Task: estimate the vdW-DF2 result for Ta3AgAu2 (C2/m) (remark: doubtful: it includes the strain energy of another functional's geometry).
Answer: energy of mixing from TaAu and TaAg in the P4/mmm structure -9.510 meV/atom